DFT results

When a (110)-oriented half-Heusler SnCoTa surface in F-43m (non-spin-polarized) is calculated with r2SCAN, the ionization energy is 4.56 eV.
As measured, AlSb (phase not stated) has an ionisation energy of 5.22 eV (photothreshold). When a (111)-oriented aluminium antimonide surface in Pm-3n is calculated with r2SCAN, the ionization energy is 5.24 eV.
We ran r2SCAN on a (100)-oriented Cd3Te2S surface in Cmc21 and found that its ionization energy is 5.85 eV.
We ran r2SCAN on a (100)-oriented AgBaLiSiTe4 surface in I-4 and found that its ionization energy is 5.29 eV.
When a (112)-oriented NbNOF6 surface in P-1 is calculated with r2SCAN+rVV10, the ionization energy is 10.07 eV.
When a (100)-oriented nickel(II) orthosilicate surface in Fd-3m is calculated with r2SCAN+U, the ionization energy is 6.82 eV.
We ran r2SCAN on a (010)-oriented rubidium bismuth double molybdate surface in P21/c and found that its ionization energy is 7.36 eV.
We ran r2SCAN on the (110) surface of Bi2CdO4 in P42/mbc and found that its ionization energy is 6.34 eV.
When a (100)-oriented ZnSb2 surface in P21/c is calculated with r2SCAN, the ionization energy is 4.50 eV.
We ran r2SCAN+rVV10 on a (110)-oriented LiGeNbO5 surface in P21/c and found that its ionization energy is 7.23 eV.
When a (101)-oriented Ti2AlAsO8 surface in C222 is calculated with r2SCAN, the ionization energy is 7.42 eV.
When a (10-11)-oriented Tl6MgCs6Ge6 surface in R-3 is calculated with r2SCAN, the ionization energy is 2.56 eV.
We ran r2SCAN on a (11-20)-oriented Nb2TaLiNa2O6 surface in P3m1 and found that its ionization energy is 2.58 eV.
When the (010) surface of Be2GeSiN4 in Pmn21 is calculated with r2SCAN, the ionization energy is 6.55 eV.
When a (100)-oriented NO2NbF6 surface in Cmmm is calculated with r2SCAN+rVV10, the ionization energy is 9.85 eV.
When a (110)-oriented gallium antimonate surface in P-421m is calculated with r2SCAN+rVV10, the ionization energy is 8.06 eV.
We ran r2SCAN+rVV10 on a (0001)-oriented MgLi2Si4Se2S2 surface in P-3m1 and found that its ionization energy is 3.51 eV.
We ran r2SCAN on a (110)-oriented Si4ON4 surface in Pmc21 and found that its ionization energy is 6.19 eV.
When a (110)-oriented beryllium dichloride surface in Pa-3 is calculated with r2SCAN, the ionization energy is 7.01 eV.
When a (10-1)-oriented scandium sesquisulfide surface in C2/m is calculated with r2SCAN, the ionization energy is 6.16 eV.
When a (0001)-oriented SnIn2Te2Se2 surface in P-3m1 is calculated with r2SCAN+rVV10, the ionization energy is 4.61 eV.
We ran r2SCAN on the (001) surface of ZnGaAlO4 in Imma and found that its ionization energy is 6.58 eV.
We ran r2SCAN on a (010)-oriented orthorhombic yttrium tungstate surface and found that its ionization energy is 8.17 eV.
When a (001)-oriented La2Si2O surface in Pmmn is calculated with r2SCAN, the ionization energy is 2.26 eV.